First-principles data

Calculations on diffusion of Zr along the (10-12)[1-210] symmetric tilt GB in hcp Ru with PBEsol (remark: the same calculation in r2SCAN missed its lab check) yield a segregation energy relative to the most stable site in bulk Ru (negative = favourable) of -1.05 eV.